r²SCAN ΔSCF run on 4H-SiC (P63mc), N on C's site next to Ti on Si's site, 4H polytype, charge +1, on the C site with 4 Si at 1.88 to 1.90 Å and the Si site with 4 C at 1.88 to 1.89 Å, atom: Ti with 3 C at 1.98 to 2.01 Å and 1 N at 2.03 Å, part of the defect (remark: such values missed their lab check, which had only other elements) finished: ΔEB(Ti 2p) relative to Ti_Si (q = 0) = 0.88 eV, initial-state term of ΔEB(Ti 2p) (reference: Ti on the Si site, defect charge 0) = 0.93 eV, final-state contribution to the Ti 2p core-level shift relative to Ti on the Si site in charge state 0 = -0.05 eV
r²SCAN ΔSCF run on TiN(001)/m-ZrO2(010)/TiN(001) stack with 5.5 extra O atoms per nm², Ti atom (bonded to 5 N at 1.96 to 2.16 Å and 1 O at 2.16 Å; bonded to the added O; 2.2 Å into the electrode from the electrode's other outer plane) at O on N's site (4.3 Å into the electrode from the electrode's outer plane) in a stack (remark: atoms' shifts narrowly missed their lab check; one small model of the interface) finished: Ti 2p binding energy shift with respect to the same atom without the defect = 0.11 eV
PBEsol ΔSCF on r²SCAN geometries run on rutile TiO2 (#136), substitutional Ni impurity at the Ti site, charge 0, atom: Ti with 6 O at 1.93 to 2.00 Å, 3.5 Å from the defect (remark: such values missed their lab check, which had only other elements; metastable, as the same atoms form a lower defect; the ground state's spin is unsure) finished: Ti 2p core-level shift relative to the perfect crystal = -0.04 eV
r²SCAN ΔSCF run on orthorhombic Hf0.5Zr0.5O2 between TiN(111) electrodes with 5.6 more O per nm², Ti atom (bonded to 2 N at 2.11 Å, 3 O at 2.15 to 2.25 Å and 1 Ti at 2.89 Å; 2.0 Å from the defect's centre; in the electrode's outer plane that the polarization points towards) at an N vacancy (1.1 Å into the electrode from the electrode's outer plane that the polarization points towards) in a stack (remark: atoms' shifts narrowly missed their lab check; one small model of the interface; the oxide has a head-to-head domain wall) finished: Ti 2p binding energy shift with respect to the same atom without the defect = -0.33 eV
HSE06 ΔSCF on r²SCAN geometries run on antiferrodistortive TiSrO3, substitutional Re impurity at the Ti site, charge +3, atom: Ti with 6 O at 1.92 to 2.00 Å, 5.5 Å from the defect (remark: such values missed their lab check, which had only other elements) finished: Ti 2p core-level shift relative to the perfect crystal = 0.10 eV